| crystal | symmetry | theory | remark | result |
|---|---|---|---|---|
| TiPt2Al2 | #59 | r²SCAN | - | mean atoms-in-molecules (AIM) basin volume for Ti 9.8 Å³; mean atoms-in-molecules (AIM) basin volume for Pt 29.6 Å³; mean atoms-in-molecules (AIM) basin volume for Al 7.0 Å³ |
| Li2TlAsBr6 | #148 | r2SCAN+rVV10 | - | 6s orbital population per Tl atom (occupied states) 2.0; normalized first moment of the occupied Tl 6s projected density of states about the VBM -3.93 eV; 6p orbital population per Tl atom (occupied states) 0.8; 4s orbital population per As atom (occupied states) 2.0; normalized first moment of the occupied As 4s projected density of states about the VBM -9.76 eV; 4p orbital population per As atom (occupied states) 2.4 |
| Ca3DySb3 | #9 | HSE06 | 4f levels left out | calculated energy gap 0.95 eV |
| C6H4Cl2CuN2S | #11 | r2SCAN+rVV10 | - | intralayer electron effective mass 47 m₀; conduction-band density-of-states effective mass 16 m₀; effective DOS Nc (T = 300 K) 1.6e+21 cm⁻³; energy of the next same-spin conduction band above the lowest conduction band 0.60 eV; effective hole mass 2.8 m₀; in-plane hole effective mass 1.9 m₀ |
| Li2YPuF8 | #82 | r²SCAN | - | Pu-site μ_spin magnitude (incl. SOC) 4.32 Bohr magnetons; total spin moment (SOC included) 4.88 μB per formula unit |
| Sr2Ni3PtSb4 | #115 | r²SCAN | - | absorption cross section per particle volume (C_abs/V) for a small sphere immersed in water, 400 to 700 nm 23 μm²/μm³; absorption cross section per particle volume (C_abs/V) for a small sphere immersed in water, 700 to 1350 nm 8.0 μm²/μm³ |
| Ta5Ge3 | #140 | r²SCAN | - | Ta 5d PDOS at EF (states/eV/Ta atom) 0.55; Ge 4s PDOS at EF (states/eV/Ge atom) 0.011; Ge 4p PDOS at EF (states/eV/Ge atom) 0.084 |
| K3AuI2 | #71 | r2SCAN+rVV10 | - | mean atomic volume 40.6 Å³ per atom |
| Sc6IrSb2 | #189 | r²SCAN | - | reflection dip wavelength λ_dip 510 nm; reflectance at the dip 34 % |
| CaIn2Sb | #119 | r2SCAN+rVV10 | - | mean Bader charge on calcium atoms 1.32 e; mean Bader charge on indium atoms -0.18 e; mean Bader charge on antimony atoms -0.96 e |
| LaYSeS | R3m | r²SCAN | - | first-neighbor distance r(Y–S) 2.74 Å; first-neighbor distance r(La–S) 2.91 Å; first-neighbor distance r(Y–Se) 2.93 Å |
| MgNi6Sn6 | #191 | r²SCAN | - | 3d orbital population per Ni atom (occupied states) 9.0; band center ε_3d − EF of occupied Ni states -2.07 eV; 5s orbital population per Sn atom (occupied states) 1.5; band center ε_5s − EF of occupied Sn states -8.07 eV; 5p orbital population per Sn atom (occupied states) 3.0; band center ε_5p − EF of occupied Sn states -4.10 eV |
| Fe3CoPd4 | #12 | r²SCAN | - | m(Co) 2.12 Bohr magnetons |
| CsErCdTe3 | #63 | r2SCAN+rVV10 | - | normalized first moment of the occupied Te 5s projected density of states about the VBM -10.54 eV; 5p orbital population per Te atom (occupied states) 4.9; normalized first moment of the occupied Te 5p projected density of states about the VBM -1.87 eV |
| C2PCl9 | R-3m | r2SCAN+rVV10 | - | 2p orbital population per C atom (occupied states) 2.9; 3p orbital population per P atom (occupied states) 2.5; 3p orbital population per Cl atom (occupied states) 5.1; normalized first moment of the occupied Cl 3p projected density of states about the VBM -2.21 eV |
| Pt3Ge | #12 | r²SCAN | - | elastic stiffness constant C44 48.3 GPa; elastic stiffness constant C55 73.4 GPa; elastic stiffness constant C66 69.8 GPa; elastic stiffness constant C15 -11.6 GPa; elastic stiffness constant C25 -0.4 GPa; elastic stiffness constant C35 -24.6 GPa |
| Ni7PtSi8 | P-1 | r²SCAN | - | mean Bader charge on nickel atoms -0.45 e; mean Bader charge on platinum atoms -1.63 e; mean Bader charge on silicon atoms 0.60 e |
| AgCrPuO6 | #163 | r2SCAN+U | - | calculated band gap including spin-orbit coupling 0.00 eV |
| Rb3Ce3CdS8 | #166 | r2SCAN+rVV10 | - | Js 0.026 T; spin polarization of the density of states at the Fermi level 100 % |
| La3Ag4Si4 | Immm | r²SCAN | - | 3p orbital population per Si atom (occupied states) 3.2; band center ε_3p − EF of occupied Si states -2.31 eV |
| InVCl4 | #15 | r2SCAN+U+rVV10 | - | electron effective mass along the a axis 1.1 m₀; me* (⊥ ab) 16 m₀; me* along b 23 m₀ |
| CuAlIBr3 | #1 | r2SCAN+rVV10 | - | electron effective mass along an axis tilted 18 degrees from [110] 0.34 m₀; electron effective mass me* at 21° from the (001) normal 0.36 m₀; electron effective mass along an axis tilted 13 degrees from [1−10] 0.38 m₀ |
| Cr2Rh5Ir | #55 | r²SCAN | - | maximum local spin magnetic moment μ_spin within a sphere 2.78 Bohr magnetons; energy difference E_non-AM − EAM between the most stable non-altermagnetic and altermagnetic orders -112 meV per magnetic atom |
| Cu2AuF8 | #12 | r2SCAN+rVV10 | - | fractional change in magnetic moment per fractional change in volume -0.08; bulk modulus of elasticity 22.2 GPa |